[r²SCAN] the Σ37 (750)[001] symmetric tilt grain boundary in bcc Mo: shortest molybdenum-molybdenum distance = 2.44 Å
[r²SCAN] (20-23) twin grain boundary in WC-structured MoP: shortest molybdenum-molybdenum distance = 2.84 Å, nearest-neighbour Mo–P spacing (minimum) = 2.38 Å, shortest phosphorus-phosphorus distance = 2.29 Å